First-principles data

trigonal NaAgHfCl6 (P-31c) / r2SCAN+rVV10 / minimum hafnium–chlorine bond distance d_min: 2.46 Å / minimum silver–chlorine bond distance d_min: 2.73 Å / minimum sodium–chlorine bond distance d_min: 2.78 Å
tetragonal Sc3Ni2Al (P4/mmm) / DFT-r2SCAN / electronic density of states at the Fermi level N(EF): 0.61 per eV per atom
cubic Sr2MgWO6 / DFT-r2SCAN / C11: 264 GPa / C12: 86.4 GPa / C44: 96.7 GPa
tetragonal AuSn5Te4 (I4/mmm) / r2SCAN+rVV10 / width of the photon-energy range with hyperbolic dispersion: 0.00 eV / ⟨ε2^inter⟩ (800–2500 nm): 53
cubic La3Ag3Bi4 (I-43d) / r2SCAN+rVV10 / bulk modulus K: 66 GPa
monoclinic CaHI2 (C2/m) / r2SCAN+rVV10 / abs(CQ) for H: 0.224 MHz / highest nuclear quadrupole resonance frequency of hydrogen: 0.168 MHz
monoclinic Co2Rh5Ir3 (C2/m) / DFT-r2SCAN / plasma frequency: 5.07 eV / root mean square (RMS) electron velocity on the Fermi surface: 3.45 ×10⁵ m/s / ρ0λ product: 7.37 ×10⁻¹⁶ Ω m² / minimum plasma energy ħω_p: 3.80 eV / Drude plasma energy (maximum over directions): 6.66 eV / product of bulk resistivity and mean free path (ρ0λ) along the optimal axis: 4.61 ×10⁻¹⁶ Ω m²
(H3O)Ag(HSO4)2 (P21/c) / r2SCAN+rVV10 / energy above the hull (EAH): 1 meV atom⁻¹ / cohesive energy (E_coh): 3.92 eV atom⁻¹ / crystal density: 3.09 g/cc
La6Sb4O12Se3 (Fd-3m) / DFT-r2SCAN / Pugh's ratio B/G: 2.51 / longitudinal speed of sound: 4.67 km s⁻¹ / transverse acoustic velocity: 2.38 km s⁻¹ / average elastic wave velocity vm: 2.67 km s⁻¹ / Debye temperature θD: 300 K / minimum lattice thermal conductivity: 0.75 W/(m K)
orthorhombic Ca3Au2Si3 (Cmcm) / DFT-r2SCAN / cell volume per atom: 22.1 A^3/atom
orthorhombic FeGeO (Amm2) / DFT-r2SCAN / average QTAIM atomic volume of Fe: 9.8 Å3 / average QTAIM atomic volume of Ge: 17.9 Å3 / average QTAIM atomic volume of O: 11.7 Å3
orthorhombic Ti6NiC4 (Cmcm) / DFT-r2SCAN / reflectance at 450 nm: 48 % / reflectance at 550 nm: 46 % / reflectance at 633 nm: 45 % / reflectance at 650 nm: 45 %
tetragonal TlBa2PrCu2O7 (P4/mmm) / DFT-r2SCAN / C11: 207 GPa / C12: 95.1 GPa / C13: 65.3 GPa / C33: 162 GPa / C44: 50.0 GPa / C66: 75.3 GPa
orthorhombic Cs2TiP2 (Ibam) / DFT-HSE06 / computed minimum direct band gap: 0.99 eV / computed electronic band gap Eg with SOC included: 1.00 eV
cubic RbPaS3 (Pm-3m) / r2SCAN+rVV10 / computed minimum direct band gap: 1.50 eV / computed electronic band gap Eg with SOC included: 1.22 eV
rhombohedral TlAg2MoCl6 (R-3) / r2SCAN+U+rVV10 / Mo spin moment magnitude (with SOC): 2.16 μ_B